{"formula": "Ni2Si", "sg": "#62", "case": "argon interstitial (Ar_i), another low site, Ar takes a site of Si and pushes that atom out, Ar next to 10 Ni and 1 Si, host Si/Ni displaced off the lattice sites, 0.21 Å from the nearest ideal Si site", "xc": "r2SCAN", "minimum Ar-Ni distance [Å]": 2.29, "minimum Ar-Si distance [Å]": 2.90, "shortest Ar–V_Ni distance [Å]": 3.5}
{"formula": "amorphous InGaZnO_x (In/Ga/Zn molar ratio 1/3/6)", "case": "Zn atom (bonded to 4 O at 2.00 to 2.11 Å), defect-free, melt-quenched sample 5", "xc": "LAK on r2SCAN geometries", "remark": "such values missed their lab check; a learned potential made the glass", "⁶⁷Zn C_Q [MHz]": 25.6}
{"formula": "MgZnSe2", "sg": "#115", "case": "palladium incorporated on the magnesium sublattice (Pd_Mg), alloy with an ordered atomic arrangement", "xc": "r2SCAN+rVV10", "remark": "the spin is unsure", "unpaired electron number in the q = 0 state": 2, "unpaired electron number in the q = -1 state": 1, "unpaired electron number in the q = -2 state": 0.0, "local magnetic moment on the Pd atom in charge state 0, within its PAW sphere [Bohr magnetons]": 0.91, "local magnetic moment on the Pd atom in charge state -1, within its PAW sphere [Bohr magnetons]": 0.59}
{"formula": "oxidative addition RhCl(PF3)(g) + H2S(g) → RhH(SH)Cl(PF3)(g)", "xc": "CCSD(T)//ωB97X-D3(BJ)", "remark": "the same calculation in ωB97M-V missed its lab check on activation energies; its basis overbinds saddles with such heavy atoms, so the barrier is probably too low", "TS enthalpy relative to isolated reactants (triplet surface, T = 298 K) [kJ mol⁻¹]": 8.1}
{"formula": "hydroxylated α-Al2O3(0001) (15.3 bridging OH/nm²)", "case": "Br atom (bonded to Ga; accepting 2 H bonds from O; one of 3 alike) of intact adsorbed GaBr3, θ = 0.73 nm⁻²", "xc": "HSE06 ΔSCF on r2SCAN+rVV10 geometries", "remark": "its lab check passed, but had no case like this", "Br 3d5/2 binding energy (referenced to the vacuum level of the adsorbate-free surface, calibrated to one measured line) [eV]": 73.90}
{"formula": "thermal ALD of NiSi on Ni/Si-terminated NiSi(111) from Ni(dmap)2, then Si2H6", "case": "doses: 10 Pa for 2 s then 100 Pa for 10 s, with 5 s purges, dmap: 1-dimethylamino-2-propoxide", "xc": "a mean-field microkinetic model on r2SCAN+rVV10//rev-vdW-DF2 (worse than guessing on published processes)", "remark": "this model missed its lab check; the precursor already loosens a ligand as it lands; the model has no sink for the precursor's carbon, so any that stays limits growth; saturation is unsure, as dense layers rebuild the surface; no growth of NiSi, with solid C favoured; that may be false, as this functional puts deposition too far uphill", "net Ni growth per cycle at 200 °C [atoms/nm²]": 0.012, "net Si growth per cycle at 200 °C [atoms/nm²]": 0.025, "net Si growth per cycle at 300 °C [atoms/nm²]": 0.00}
{"formula": "unsaturated bond on a Ge atom bonded to three other Ge atoms, close to the interface of SiO2 on Ge(001)", "case": "0.7 Å into the Ge from interface 1, total charge 0, reaction: Ge• + NH3 → Ge-NH2 + H", "xc": "HSE06", "remark": "one path at one site in one model; the bonds that change differ from those named; the released atom ends up bonded, not free; more than one step, with one saddle converged; not checked against measurements", "transition-state energy, ETS, with the bare neutral dangling bond and NH3 in the gas phase as the energy zero [eV]": 1.94}
{"formula": "Si–O bond-breaking reaction of the HF2⁻ anion with the gallium silicate cluster Si(OH)3-OGa(OH)2(H2O) in water", "case": "plus 3 explicit H2O, etchant conc. 1 M, proceeding associatively", "xc": "PBE0-D3(BJ)/SMD//B3LYP-D4", "remark": "this method missed its lab check; includes the metal's uptake of water; the metal may hold too few waters; forms with a further bridge, which can be much lower, were left out", "Gibbs free energy of association of the separated reactants into the reactant complex at 25 °C [kJ mol⁻¹]": -14.2}
{"formula": "clean Pt(111) surface", "case": "O atom (bonded to 3 Pt of the surface) of reacted N2O (split into N2 (on Pt) and O (on Pt)), θ = 0.94 nm⁻²", "xc": "RPBE ΔSCF on r2SCAN+rVV10 geometries", "remark": "not checked against measurements; other products may be lower", "ΔBE(O 1s) vs. O bonded to N in N2O(g) (adsorbate-free surface work function Φ added) [eV]": -6.03}
{"formula": "TS-2 of aqueous HF2⁻ attack cleaving the Si–Si bond in Si(SiH3)(OH)2-SiH3, a silicon cluster model", "case": "4 further explicit waters, etchant at 1 mol/L, associative path; at this point: 2 H transfers", "xc": "ωB97M-V/SMD//B3LYP-D4", "WBI of the Si–Si bond to the leaving group": 0.91, "IAO-derived charge of the silicon center [e]": 1.15, "IAO charge on the leaving Si [e]": 0.30}
{"formula": "gaseous Se(OEt)2", "case": "name: diethoxoselenium", "xc": "binary-encounter-Bethe (BEB) theory on Hartree-Fock orbitals with an ωB97M-V threshold", "remark": "this method missed its lab check", "maximum total ionisation cross section by electron impact [Å²]": 17.1}
{"formula": "wurtzite Zn0.67Mg0.33O with Sc on 4.17% of the cation sites and compensating vacancies on 2.08% of the cation sites", "case": "stress-free, one quasi-random Zn29Mg16Sc2O48 cell, lowest unconstrained path found for polarization reversal in 48 formula units", "xc": "HSE06 on r2SCAN+rVV10 geometries", "theoretical energy band gap (at the transition state) [eV]": 3.39}
{"formula": "m-HfO2", "case": "copper–carbon complex (Cu_i–C_O), charge 0, spin 1/2, on the O site with 4 Hf at a mean 2.20 Å, about C1 symmetry, nucleus: Cu with 1 C at 1.87 Å, 2 O at 1.91 to 1.98 Å and 3 Hf at 2.59 to 2.72 Å, part of the defect, 1.87 Å from the atom with the most spin", "xc": "DD-PBE0 on HSE06 geometries", "remark": "transition-metal guests' couplings missed their lab check; much of the isotropic part may be the PAW potential's error; the orbital term is left out, and may be large", "isotropic hyperfine coupling constant a_iso for ⁶³Cu [MHz]": -114}
{"formula": "aqueous [Cu(C6H18N4)]⁺", "case": "roughly tetrahedral, singlet, ligand bound by 4 amine N; ligand, in any protonation state: triethylenetetramine", "xc": "ωB97M-V/SMD//B3LYP-D4 with no outer waters", "energy of the highest occupied molecular orbital [eV]": -7.781, "LUMO eigenvalue (state may have diffuse character) [eV]": 0.948, "solvation energy ΔE_solv in implicit solvent [kJ mol⁻¹]": -194.8, "dipole moment about the center of mass [D]": 1.04}
{"formula": "double-layer MoSSe with AbA BcB stacking order and S-terminated outer surfaces (planes S, Mo, Se, Se, Mo, S)", "case": "under 8 GPa of vertical compressive stress, atomic planes lettered upward, capitals mark anions", "xc": "optB86b-vdW", "remark": "not checked against measurements", "electrostatic potential step Δφ across the slab (vacuum above minus below) [mV]": -104.8, "rigid-layer shear mode frequency [cm-1]": 37.0, "layer-breathing phonon frequency with the layers treated as rigid [cm-1]": 63.7, "VB1–VB2 splitting at K [meV]": 138, "electrostatic potential offset Δφ of the upper layer relative to the lower (averaged over atomic positions) [mV]": -97.0}
{"formula": "single GeS sheet adopting the SnS crystal structure", "case": "at +4% strain along the zigzag axis with the other axis held, in a form that is relaxed from a start with the two planes slid opposite ways, and the metals close together between the chalcogens, on the polar form's lattice", "xc": "LDA", "remark": "not checked against measurements; the gap closes, so it's sensitive to the k-mesh", "total energy with respect to the polar structure [meV per 4-atom cell]": 202.44}
{"formula": "clean Cu(111) surface", "case": "surface Cu atom (bonded to 9 Cu, and to C of the adsorbate; 0.2 Å above the adsorbate-free surface's top heavy atom; one of 2 alike) beside the adsorbed product of the step W(CO)6 → W(CO)5* + CO*, θ = 1.14 nm⁻²", "xc": "RPBE ΔSCF on r2SCAN+rVV10 geometries", "remark": "its lab check passed, but had no case like this; the product may have lower forms", "EB(Cu 2p3/2) (EF = 0, calibrated to one experimental line) [eV]": 932.65, "Cu 2p3/2 chemical shift referenced to the substrate's own Cu 2p3/2 line [eV]": -0.16}
{"formula": "reaction Ru(acac)3* → Ru(CH3C(O)CHC(CH2)O)(acac)2* + H* on Ru(10-15) precovered with 5.9 NH per nm²", "case": "1.69 nm² cell, acac: acetylacetonate", "xc": "rev-vdW-DF2", "remark": "this method missed its lab check on clean surfaces' barriers; the layer rearranges into a higher form than its reference, and a lower one may exist; the search may have missed a lower arrangement of the layer", "Ea from the adsorbed reactant [eV]": 0.47, "Ea,app (from the gas-phase reactant) [eV]": -2.04, "ΔEa,app (covered − clean), with gas-phase reference states [eV]": 3.10}
{"formula": "N_O defect in a-Ga-Zn-O (Ga/Zn = 2/1)", "case": "mean over sites, EF = Ec, versus ½N2 and ½O2", "xc": "HSE06", "remark": "a learned potential made the glass; not checked against measurements, and a related check on crystals missed", "energy required to form the defect in charge state +1 [eV]": 6.08, "energy required to form the defect in charge state -1 [eV]": 3.21}
{"formula": "elementary step HCOOH* + F* → HCOO* + HF* on Ir(100)", "xc": "harmonic transition-state theory on optB88-vdW//rev-vdW-DF2", "remark": "the same calculation in rev-vdW-DF2 missed its lab check on barriers", "lg(k_rev/s⁻¹) at 300 °C, site-normalised, unit coverages": 7.0}
{"formula": "an extra Ti atom in amorphous Al3O3N", "case": "charge 0, mean over cells' lowest sites", "xc": "r2SCAN", "remark": "a learned potential made the glass", "Bader charge of Ti [e]": 1.29, "N↑ − N↓ [Bohr magnetons]": 2}
{"formula": "a-InGaO (In:Ga = 2:1)", "case": "O atom (neighbours Ga at 1.88 Å (which has 5 O), Ga at 1.98 Å (6 O), In at 2.18 Å (5 O), In at 2.50 Å (4 O); 2.75 Å from the defect) at an O vacancy (charge 0; the missing O was bonded to 4 In; nearest metals In at 1.6 Å, In at 2.2 Å, In at 2.2 Å, In at 2.6 Å and In at 3.6 Å)", "xc": "r2SCAN", "remark": "not checked against measurements; a learned potential made the glass; with the core hole its sign may differ", "O 1s BE shift (initial state only) vs. mean O BE of the defect-free film [eV]": -0.03, "O 1s BE shift (initial state only, same atom, defective minus pristine) [eV]": 0.55}
{"formula": "HfZrO4", "sg": "Pc", "case": "N on O's site next to Ta on Hf's site, an ordered alloy, in its lowest form at each charge", "xc": "HSE06", "remark": "the supercell may bias an open shell's anisotropy; not checked against measurements", "algebraically smallest eigenvalue of Pij, the elastic dipole tensor, in the -1 charge state with EF at the valence-band edge (positive if the crystal expands) [eV]": -2.4, "second-largest principal value of the elastic dipole tensor Pij at q = -1 with the Fermi level at the valence band edge (positive sign for expansion) [eV]": 3.1, "largest elastic dipole eigenvalue at charge -1, Fermi energy at the valence-band maximum (positive if the lattice expands) [eV]": 4.3}
{"formula": "Ru2Al3", "sg": "#139", "case": "vacancy-assisted indium migration, substitutional on the Al site, paired with an Al vacancy, chemical potentials limited by the elemental phases or spontaneous vacancy formation, competing compounds neglected", "xc": "PBEsol on r2SCAN geometries", "remark": "the same calculation in r2SCAN missed its lab check; an upper bound; diffusion in real samples may be far faster", "Q with thermal equilibrium vacancies (Ru-rich limit) [eV]": 3.09, "Q with thermal equilibrium vacancies (Al-rich limit) [eV]": 4.21}